single Mg adatom at a densely packed step edge of Mo(110) by DFT-PBEsol => energy change for attachment to the step from the lower terrace, relative to the terrace site -0.643 eV
a single Co adatom at a close-packed step of Cu(100) by r2SCAN+rVV10 => energy change for attachment to the step from the lower terrace, relative to the terrace site -0.521 eV
single Mo adatom at a densely packed step edge of Rh(100) by DFT-PBEsol => energy change for attachment to the step from the lower terrace, relative to the terrace site -0.397 eV
single Ir adatom at a B-type step on Ir(111) with Ag in every other edge site by RPBE (remark: the adatom is metastable, as it's lower once it enters or rearranges the surface; the added element's arrangement is assumed) => energy change for attachment to the step from the lower terrace, relative to the terrace site -0.745 eV
single ruthenium adatom at the Zn-substituted A step (square microfacet) of Ru(0001), Zn in every third edge site by DFT-PBEsol (remark: the adatom is metastable, as it's lower once it enters or rearranges the surface; the added element's arrangement is assumed) => energy change for attachment to the step from the lower terrace, relative to the terrace site -1.185 eV
a single Ta adatom at a close-packed step of W(110) by DFT-PBEsol => energy change for attachment to the step from the lower terrace, relative to the terrace site -0.836 eV
single Ru adatom at a square-microfacet (A-type) step on the Ag(111) surface by r2SCAN+rVV10 (remark: the adatom is metastable, as it's lower once it enters or rearranges the surface) => energy change for attachment to the step from the lower terrace, relative to the terrace site -0.856 eV
lone Au adatom at a B-type step edge on the Au(111) surface by r2SCAN+rVV10 => energy change for attachment to the step from the lower terrace, relative to the terrace site -0.717 eV
single Ru adatom at a triangular-microfacet step edge (B step) on the (0001) face of Co by r2SCAN+rVV10 => energy change for attachment to the step from the lower terrace, relative to the terrace site -0.849 eV